[r²SCAN] BAs [F-43m], under (110)[1-10] shear, all other stress components relaxed: interatomic distance of the most elongated B-As neighbor pair at 38.5% applied shear strain = 2.147 Å, interatomic distance of the most elongated B-As neighbor pair at 42% applied shear strain = 2.160 Å, interatomic distance of the most elongated B-As neighbor pair at 45.5% applied shear strain = 2.175 Å, interatomic distance of the most elongated B-As neighbor pair at 49% applied shear strain = 2.191 Å